With r2SCAN meta-GGA, we obtain for silver on the aluminum site in Ru2Al3 in I4/mmm (most stable of the symmetry-inequivalent sites) a partial charge on silver from Bader analysis of -0.89 e, a magnetic moment on the Ag atom of 0 μB, a V_rel of 3.6 Å3, a shortest silver-aluminum distance of 2.58 Å and a shortest silver-ruthenium distance of 2.70 Å.